hybrid DFT (HSE06) gives B on C's site next to N on C's site in C in Fd-3m (charge -1, spin 1/2, about Cs symmetry, nucleus: C with 4 C at 1.53 to 1.54 Å, 3.74 Å from the atom with the most spin, mean of 2 alike) an isotropic ¹³C hyperfine coupling a of 12.9 MHz, an axial ¹³C hyperfine coupling b (A∥ = a + 2b) of 1.04 MHz, a net spin on the atom (in its Voronoi cell) of 0.009 electrons, a net s spin on the atom (in its PAW sphere) of 0.002 electrons and a net p spin on the atom (in its PAW sphere) of 0.004 electrons.
PBEsol on HSE06 geometries gives an As-on-Si substitution complexed with a F-on-C substitution in 4H-silicon carbide (4H polytype, charge +1, spin 1/2, on the hexagonal site of Si and the quasi-cubic site of C, about C1 symmetry, nucleus: C with 4 Si at 1.87 to 1.89 Å, 4.62 Å from the atom with the most spin) an isotropic ¹³C hyperfine coupling a of 26.2 MHz, an axial ¹³C hyperfine coupling b (A∥ = a + 2b) of 0.94 MHz and a net spin on the atom (in its Voronoi cell) of 0.014 electrons.